crystal & space group & system & theory & result & experiment \\
\hline
InP & P-6m2 & - & PBEsol & density of states within about 0.2 eV of the Fermi energy 0.480 states/eV per atom; average Fermi velocity 8.675 10⁵ m/s; arithmetic mean of the Voigt and Reuss shear moduli 25.86 GPa; isotropic Young's modulus in the Voigt–Reuss–Hill (VRH) scheme 69.46 GPa; relative energy vs. the sphalerite-type polymorph 348.0 meV per atom & InP (F-43m): shear modulus 34 GPa, Young's modulus 89 GPa \\
InFeO$_3$ & P6$_3$/mmc & (0001) biaxial strain, ε = -3% & PBEsol & density of states within about 0.2 eV of the Fermi energy 0.609 states/eV per atom; spin polarisation in the vicinity of the Fermi level -82.54 %; maximum atom-resolved spin moment 2.223 Bohr magnetons; strain energy per atom 19.97 meV per atom; mean biaxial stress (tension positive) -9.872 GPa & - \\